When ordered CdTe₀.₅S₀.₅ [P4̄m2] is calculated with HSE06 with spin-orbit coupling where it matters, at 300 K, the hole density-of-states effective mass (HSE06) is 0.39 m₀ and the HSE06 electron DOS mass is 0.13 m₀. When ordered MgSe₀.₅S₀.₅ [P4̄m2] (temperature: 300) is calculated with HSE06, the BTE-calculated κ_latt in the direction of easiest heat flow at 300 K (DFT-HSE06) is 21.73 W/(m K), the average isotopically pure lattice thermal conductivity at 300 K (BTE, HSE06) is 21.65 W/(m K), the proportion of heat-carrying phonon scattering due to 4-phonon interactions at 300 K (Peierls-Boltzmann equation, HSE06 hybrid functional) is 10.5 %, the phonon mean free path at 50% cumulative lattice thermal conductivity at 300 K (BTE, HSE06) is 106.4 nm, the κL along a at 300 K (HSE06, BTE) is 21.73 W/(m K) and the HSE06 phonon thermal conductivity in the b direction at 300 K from Boltzmann transport theory is 21.73 W/(m K).